First-principles data

| Compound | Symmetry | Case | Method | Remark | Result |
|---|---|---|---|---|---|
| RbYS2 | R-3m, No. 166 | sulfur vacancy (V_S) | r²SCAN+rVV10 with HSE06 band edges | further charges may be stable | no. of unpaired e⁻ (charge +2) 0.00; no. of unpaired e⁻ (charge +1) 1; no. of unpaired e⁻ (charge 0) 0.00 |
| Y2O3 | Ia-3 | Li migration by the interstitial mechanism, bixbyite, charge +1 | r2SCAN | - | ΔE_m for 3D migration 0.80 eV |
| La4N2S3(100) slab | Pnnm, No. 58 | terminated by half a layer of S over N, from the bulk band edges | HSE06 | - | ionization energy 5.07 eV |
| Ca2(C2O4)Cl2·2H2O | C2/m, No. 12 | fluorine substitutional on oxygen (F_O), Wyck. 4h, x/a = 0, y/b = 0.19, z/c = 0.5 | r²SCAN with HSE06 band edges | - | (+1/-1) level relative to the valence band maximum 3.14 eV; (+1/-1) level's depth below the conduction band minimum 2.12 eV |